[DFT-PBE] GaAl4As4Sb in R3m, (11-20)-oriented surface, t_film = 6.1 Å (remark: doubtful: it includes the strain energy of another functional's geometry): surface energy = 0.66 J/m²
[RPBE] molybdenum monophosphide (MoP) in P-6m2, (11-20)-oriented surface, t_film = 8.1 Å (remark: doubtful: it includes the strain energy of another functional's geometry): surface energy = 2.29 J/m²
[DFT-PBE] rhombohedral elemental bismuth in R-3m, (11-20)-oriented surface, t_film = 9.2 Å: surface energy = 0.30 J/m² [experiment: Bi (phase not stated): mean surface energy = 0.501 J/m² (509 to 518 K)]
[DFT-PBEsol] CoAg in P-6m2, (11-20) surface, 4.0 Å film: surface energy = 1.46 J/m²
[PW91] CaNi2As2 in I4/mmm, (100) surface, 6.2 Å film (remark: doubtful: it includes the strain energy of another functional's geometry): surface energy = 0.96 J/m²
[DFT-PBEsol] wurtzite ZnS in P63mc, (11-20) surface, 7.6 Å film: surface energy = 0.47 J/m²
[DFT (r2SCAN)] ordered PbS0.8Se0.2 in I4/mmm, (110)-oriented surface, t_film = 5.9 Å (remark: doubtful: it includes the strain energy of another functional's geometry): surface energy = 0.14 J/m²
[DFT-PBE] disilicon carbide (Si2C) in C2221, (010)-oriented surface, t_film = 7.3 Å (remark: doubtful: the cells may differ in a second way, such as a distortion that only some of them made, so their differences needn't come from the stated change): surface energy = 1.38 J/m²
[DFT-PBEsol] ordered Hf0.5Ti0.5N in C2/m, (010)-oriented surface, t_film = 13.9 Å: surface energy = 2.93 J/m²
[DFT-PBE] Rb5H4Cl in I4/mmm, (001)-oriented surface, t_film = 12.4 Å: surface energy = 0.09 J/m²
[PET-OMat-S (machine-learned potential)] ordered W0.75Mo0.25 in R-3m, (0001)-oriented surface, t_film = 5.5 Å: surface energy = 3.30 J/m²
[DFT (LDA)] hexagonal close-packed zinc metal, (10-10)-oriented surface, t_film = 9.1 Å (remark: doubtful: it includes the strain energy of another functional's geometry): surface energy = 1.12 J/m² [experiment: Zn (hcp, P63/mmc): mean surface energy = 0.8 J/m²]
[EAM (force field)] AgAl4 in C2/m, (100) surface, 8.2 Å film: surface energy = 1.10 J/m²
[SevenNet-0 (machine-learned potential)] copper hafnium phosphide (Cu2HfP2) in P-3m1, (0001)-oriented surface, t_film = 18.3 Å: surface energy = 0.52 J/m²
[DFT-PBE] MnFePtGa intermetallic in F-43m, (110)-oriented surface, t_film = 4.2 Å: surface energy = 1.53 J/m²
[PET-OMAD-S (machine-learned potential)] Ta3Ge5Si in C2, (001)-oriented surface, t_film = 13.5 Å: surface energy = 1.68 J/m²
[PET-OMat-S (machine-learned potential)] potassium iron selenide (KFeSe2) in C2/c, (001)-oriented surface, t_film = 5.2 Å (remark: not the ground state): surface energy = 0.36 J/m²
[PBE+D3(BJ)] Cd2AsCl in P3m1, (11-20)-oriented surface, t_film = 6.8 Å (remark: doubtful: it includes the strain energy of another functional's geometry): surface energy = 0.34 J/m²
[DFT (LDA)] zirconium disilicide (ZrSi2) in Cmcm, (001)-oriented surface, t_film = 7.4 Å (remark: doubtful: it includes the strain energy of another functional's geometry): surface energy = 1.82 J/m²
[DFT (LDA)] Pt2Ni intermetallic in P-3m1, (0001)-oriented surface, t_film = 19.4 Å (remark: doubtful: it includes the strain energy of another functional's geometry): surface energy = 1.61 J/m²
[DFT-PBE] Sr2Pt2Cd intermetallic in Immm, (100)-oriented surface, t_film = 9.1 Å (remark: doubtful: it includes the strain energy of another functional's geometry): surface energy = 0.72 J/m²
[PET-MAD-S 1.6 (machine-learned potential)] ZnTe in F-43m, (110) surface, 10.7 Å film: surface energy = 0.35 J/m² [experiment: surface energy = 0.56 J/m² ((110) face, fracture energy, fracture experiments)]
[DFT (r2SCAN)] In3AsSb2 in Imm2, (010)-oriented surface, t_film = 13.8 Å: surface energy = 0.44 J/m²
[DFT (r2SCAN)] In2AlGaP4 in Cm, (010) surface, 8.1 Å film: surface energy = 0.80 J/m²